Computed values

the formation of Nb(N(CH₃)₂)F₄ and SiH₃F from NbF₅ and SiH₃N(CH₃)₂ by gas-phase ligand exchange was studied in r²SCAN-D4//ωB97X-D3(BJ) (remark: not checked against measurements), where its reaction enthalpy at 298 K equals -34.3 kJ/mol.

the gas-phase reaction MoOBr3 + H2 → Mo(O)HBr2 + HBr was studied in CCSD(T)//PBE0-D3(BJ) (remark: not checked against measurements), where its reaction enthalpy at 298 K equals 85.6 kJ/mol.

Within r²SCAN-D4//ωB97X-D3(BJ), the gas-phase reaction Ru(chd)(CO)2 + Si(OH)(CH3)(OSiH3)2 → RuH(OSi(CH3)(OSiH3)2)(chd)(CO)2 (second reactant: a molecular model of a silanol beside a methyl; surface modeled: a low-k organosilicate; chd: 1,3-cyclohexadiene) (remark: not checked against measurements; the new group bends back onto the metal, which a surface may not allow) is found to have a reaction enthalpy at 298 K of -56.6 kJ/mol.

the ligand-exchange reaction Ir(acac)(CO)₂ + SiH₂Cl₂ → IrH(CO)₂ + SiHCl₂OC(CH₃)(CHC(CH₃)(O)) in the gas phase (acac: acetylacetonate) was studied in PBE0-D3(BJ)//ωB97X-D3(BJ) (remark: not checked against measurements), where its reaction enthalpy at 298 K equals 112.4 kJ/mol.

Within PW6B95-D3(BJ)//ωB97X-D3(BJ), the NiH(acac) + AlH₂(acac) product channel of the gas-phase Ni(acac)2 + AlH₃ reaction (acac: acetylacetonate) (remark: not checked against measurements; a ground state's spin is unsure) is found to have a reaction enthalpy at 298 K of -89.5 kJ/mol.

the gas-phase reaction AlMe3 + H2S → AlMe2(SH) + CH4 was studied in PBE0-D3(BJ) (remark: not checked against measurements), where its reaction enthalpy at 298 K equals -123.6 kJ/mol and its reaction entropy at 298 K and 1 bar equals -11 J/(mol K).

Within PBE0-D3(BJ)//ωB97X-D3(BJ), the gas-phase reaction CH3CH2OH + cyclo[OSiH2OSiH2OSiH2OSiH2] → CH3CH2OSiH2OSiH2OSiH2OSiH2OH (second reactant: a molecular model of a siloxane ring of four Si; surface modeled: silica) (remark: not checked against measurements) is found to have a reaction enthalpy at 298 K of -18.8 kJ/mol.

the gas-phase reaction HCOOH → HCO + OH was studied in ωB97M-V//PBE0-D3(BJ) (remark: not checked against measurements), where its reaction enthalpy at 298 K equals 456.2 kJ/mol.

Within PBE0-D3(BJ)//ωB97X-D3(BJ), the homogeneous gas-phase protolytic reaction between NbF₅ and HCOOH producing Nb(HCOO)F₄ and HF (remark: the same calculation in ωB97M-V missed its lab check on transition metals' reaction enthalpies) is found to have a reaction enthalpy at 298 K of 13.8 kJ/mol.

the gas-phase reaction NbCl5 → NbCl4 + Cl was studied in rev-vdW-DF2//PBE0-D3(BJ) (remark: not checked against measurements), where its reaction enthalpy at 298 K equals 320.8 kJ/mol.

Within r²SCAN-D4//PBE0-D3(BJ), the gas-phase reaction Al(CH3)Br2 → Al(CH3)Br + Br (remark: not checked against measurements) is found to have a reaction enthalpy at 298 K of 417.4 kJ/mol.

the gas-phase reaction SiCl(CH3)3 + SiH3OH → Si(CH3)3(OSiH3) + HCl (second reactant: a molecular model of a lone silanol, in its smallest model; surface modeled: silica) was studied in PW6B95-D3(BJ)//ωB97X-D3(BJ) (remark: not checked against measurements), where its reaction enthalpy at 298 K equals -11.6 kJ/mol.